First-principles data

Task: estimate the PBEsol result for LaSnSiSb (#47) (remark: doubtful: the cell and its end members may not have kept one structure).
Answer: mixing energy relative to LaSn2Sb and LaSi2Sb in the P4/mmm structure 23.98 meV per atom